DFT results

tetragonal Al<sub>2</sub>PSb (#122) by r2SCAN+rVV10 => theoretical density 3.52 g/cm^3, cohesive energy of the solid 3.90 eV per atom
rhombohedral BiLi<sub>3</sub>Se<sub>3</sub> (#161) by r2SCAN+rVV10 => theoretical density 4.93 g/cm^3, E<sub>hull</sub> (compound itself excluded from the hull) 63 meV/atom, cohesive energy of the solid 3.23 eV per atom
HgZnSiTe4 (I-4) by r2SCAN+rVV10 => theoretical density 6.23 g/cm^3, E<sub>hull</sub> (compound itself excluded from the hull) 3 meV/atom, cohesive energy of the solid 2.71 eV per atom
tetragonal RuSi<sub>3</sub>Zr (#107) by r²SCAN => theoretical density 5.78 g/cm^3, E<sub>hull</sub> (compound itself excluded from the hull) 233 meV/atom, cohesive energy of the solid 5.69 eV per atom, electronic density of states at the Fermi level N(E<sub>F</sub>) 0.48 per eV per atom